- Sc5Ge3 in #69, Zr-for-Sc substitution (14-fold site), 1 in 20: PBEsol density of states within about 0.4 eV of the Fermi level 1.071 states/eV per atom
- CsK2OsO4 in #119, (1 0 0)-oriented surface, 16.0 Å film: HSE06 largest spin moment on one atom 0.425 μB
- Zn7Al in #139: r2SCAN density of states within about 0.2 eV of the Fermi level 0.279 states/eV per atom
- Li2ThAs2 in #164, Se-for-As substitution, 1 in 18: r2SCAN lattice constant a 4.292 Å, lattice constant c 6.998 Å, mean distance from the doped site to its 7 nearest neighbours 2.865 Å, change in volume per atom -0.296 %
- Ti2NbRu3 in #123: MACE-MPA-0 (machine-learned potential) formation energy -0.58 eV per atom
- inverse perovskite Ba3PbO in Pm-3m: SevenNet-0 (machine-learned potential) bulk modulus 44 GPa
- CaMgAu2 in #166: BLYP density of states within about 0.2 eV of the Fermi level 0.453 states/eV per atom, mean Fermi velocity 7.556 10⁵ m/s
- Ta3Ru2Al in #123, (1 1 0)-oriented surface, 4.2 Å film: r2SCAN work function 4.34 eV
- Cd8SSeTe6 in R3m: r2SCAN lattice constant a 4.542 Å, lattice constant c 88.98 Å
- Y2Sc5InN8 in P4/mmm, neutral Sc vacancy (site 1 of 2), 32-atom cell: LDA (remark: doubtful: the moment doesn't fit the electron count, so bands are partly filled on this k-mesh) net spin moment of the cell 0.573 μB, largest spin moment on one atom 0.070 μB
- SrCaScCuO6 in #216: WC density of states within about 0.4 eV of the Fermi level 0.477 states/eV per atom
- NbCo2 in Fd-3m, Sc substituting for Nb, 1 in 8: HSE06 (remark: doubtful) net spin moment of the cell 32.24 μB, largest spin moment on one atom 2.212 μB
- PbSi2C3 in P3m1, neutral Si vacancy (site 1 of 4), 36-atom cell: PBEsol+D3(BJ) calculated gap between filled and empty levels 0.000 eV
- K2Al2SeSTe2 in C2: r2SCAN volume 31.8 Å³ per atom
- CdClI in #11, 2D form, 2 layers: MVS electron affinity 3.12 eV
- BaRhCu2 in #160: r2SCAN lattice constant a 4.318 Å, lattice constant c 16.18 Å